DFT results

Compound; Symmetry; System; Method; Remark; Total spin magnetic moment of the cell [μ_B]; Largest on-site spin moment [μ_B]
KNaMg2P2; P4mm; tellurium substituting for phosphorus (site 2 of 2), substituted fraction x = 1/8; mTASK; doubtful: the k-mesh, or the interpolation on it, may be too coarse; 1; 0.025